Simulation summary

According to PET-OMat-S (machine-learned potential), Al₂CuPt₂Ti in P2/m has a formation energy of -0.49 eV per atom.
At the DFT-r2SCAN level, Pd₂GdSi₃ in P6/mmm shows a formation energy of -0.59 eV per atom.
At the DFT-r2SCAN level, Ti₂NbSiC₄ in Pm (remark: doubtful: the cells may differ in a second way, such as a distortion that only some of them made, so their differences needn't come from the stated change) shows a formation energy of -0.22 eV per atom.
At the DFT-PBEsol level, L21 GaNi₂Sc shows a formation energy of -0.60 eV per atom.
According to DFT-PBEsol, Al₆GaN₇ in Imm2 has a formation energy of -1.37 eV per atom.
At the PET-OMat-S (machine-learned potential) level, MnRu5Al10 in I4mm shows a formation energy of -0.60 eV per atom.
According to r²SCAN+SOC, RaSr2S3 in P-3m1 (remark: doubtful: it includes the strain energy of another functional's geometry) has a formation energy of -2.40 eV per atom.
According to PET-MAD-S 1.6+D3(BJ) (machine-learned potential), CaIn2TeS3 in C2 has a formation energy of -1.10 eV per atom.
At the DFT (LDA) level, a sheet of LaAt3 in Cmcm (1 layer) shows a formation energy of -1.51 eV per atom.
At the AM05 level, InZnBa₂ in Fm3̄m (remark: doubtful: it includes the strain energy of another functional's geometry) shows a formation energy of -0.24 eV per atom.
According to r²SCAN+rVV10, ordered Zr₀.₆₂₅Ti₀.₃₇₅N in P4/mmm (remark: doubtful: it includes the strain energy of another functional's geometry) has a formation energy of -2.00 eV per atom.
According to PET-MAD-S 1.6 (machine-learned potential), ordered Ga₀.₆Al₀.₄As in I4̄m2 has a formation energy of -0.51 eV per atom.
According to DFT-PBEsol, CaRu2O6 in P-31m has a formation energy of -1.50 eV per atom.
According to DFT-HSE06, Be2Zn3SSe4 in Cm has a formation energy of -0.90 eV per atom.
At the GAM level, ZnBa₂O₃ in C2/c (remark: doubtful: it includes the strain energy of another functional's geometry) shows a formation energy of -1.92 eV per atom.
According to r²SCAN+rVV10, Mo₃TiSe₂Te₆ in P3m1 has a formation energy of -0.51 eV per atom.
At the DFT (LDA) level, a sheet of Sn3S4Se2 in R3 (1 layer) shows a formation energy of -0.42 eV per atom.
According to MS0, tantalum mononitride in I4₁md (remark: doubtful: it includes the strain energy of another functional's geometry) has a formation energy of -1.08 eV per atom. In experiments on TaN (phase not stated), the formation enthalpy is -58.2 kcal/mol (298 K).
At the r²SCAN+SOC level, ZnRu₂V in Fm3̄m (remark: doubtful: it includes the strain energy of another functional's geometry) shows a formation energy of -0.29 eV per atom.
According to DFT (LDA), CaCo2Si2N in I4/mmm (remark: doubtful: it includes the strain energy of another functional's geometry) has a formation energy of -0.87 eV per atom.
According to DFT-HSE06, Cr₄Ta₄Ti₃Hf in P2/m has a formation energy of 0.40 eV per atom.
At the DFT-PBEsol level, ZnPtBa in P6̄m2 shows a formation energy of -0.60 eV per atom.
According to DFT-r2SCAN, Ag₂FeLa₅ in Pbam (remark: doubtful: it includes the strain energy of another functional's geometry) has a formation energy of -0.02 eV per atom.
According to MS-B86bl, AlPtCaBa in R3m (remark: doubtful: it includes the strain energy of another functional's geometry) has a formation energy of -0.61 eV per atom.
At the PET-OMAD-S (machine-learned potential) level, BiIr₄As₃S₄ in R3 shows a formation energy of -0.51 eV per atom.
At the DFT-r2SCAN level, BaTiBi3 in P63/mmc shows a formation energy of -0.54 eV per atom.
According to DFT-r2SCAN, SrCa3Ag8 in C2 has a formation energy of -0.28 eV per atom.
According to SOGGA, CaNi4Sn6 in I-42m (remark: doubtful: it includes the strain energy of another functional's geometry) has a formation energy of -0.37 eV per atom.
At the SevenNet-l3i5 (machine-learned potential) level, Pd₂Ag₆Ru in Immm shows a formation energy of 0.19 eV per atom.
According to DFT-PBEsol, La5Ga2 in C2/c has a formation energy of -0.32 eV per atom.
According to DFT-PBEsol, PdCo₄Sc₅ in P4/mmm has a formation energy of -0.47 eV per atom.
At the MACE-MPA-0 (machine-learned potential) level, CrAgBaTe₃ in P2₁/m shows a formation energy of -0.68 eV per atom.